Formula; Symmetry; Functional; Result; expt.
Cs2MgO6Te2; R-3m; r²SCAN+rVV10; "density 5.20 g/cm³; cohesive energy 4.09 eV/atom"; -
FHY; R-3m; r²SCAN+rVV10; "density 4.85 g/cm³; energy above competing phases 64 meV/atom; cohesive energy 4.89 eV/atom; states at Fermi level 0.16 per eV per atom"; -
LiNa3O6Ti2; C2/m; DFT-r2SCAN; "density 3.58 g/cm³; cohesive energy 5.32 eV/atom"; -
ClMoNbO5; Cm; r²SCAN+rVV10; "density 4.33 g/cm³; energy above competing phases 68 meV/atom; cohesive energy 5.80 eV/atom"; -
Au2Si2Y; I4/mmm; DFT-PBE; "density 9.58 g/cm³; energy above competing phases -15 meV/atom; cohesive energy 4.45 eV/atom; states at Fermi level 0.25 per eV per atom"; -
B4MoTaW2; Pmm2; DFT-r2SCAN; "density 13.55 g/cm³; energy above competing phases 10 meV/atom; cohesive energy 7.32 eV/atom; states at Fermi level 0.33 per eV per atom"; -
AuSiP; P63mc; optB86b-vdW; "density 6.98 g/cm³; energy above competing phases -77 meV/atom"; -
zinc iodide; C222; r²SCAN+rVV10; "density 4.91 g/cm³; cohesive energy 2.20 eV/atom"; "ZnI2 (I41/acd): cohesive energy = 132 kcal/mol; ZnI2 (hexagonal): density = 4.7364 g/cm³ (298 K)"